First-principles data

* trigonal intermetallic Nb4Ta3Mo2 (#164): r2SCAN meta-GGA lattice parameter along the a axis 4.644 Å, unit-cell parameter c 8.374 Å, mass density 11.75 g/cm^3, average nearest-neighbor distance ⟨dNN⟩ 2.763 Å, min. Nb–1NN distance 2.771 Å, distance from Nb to its farthest first-shell neighbor 2.862 Å
* hexagonal intermetallic RhCo6Pt (#187): BEEF-vdW magnetization M 1.41 μB per atom
* cubic SbTl3 (#221): DFT (PBEsol) atomic volume 28.6 Å³ per atom
* hexagonal Hf4NiGaN2 (hafnium nickel gallium nitride) (#187): r2SCAN meta-GGA atomic volume 14.7 Å³ per atom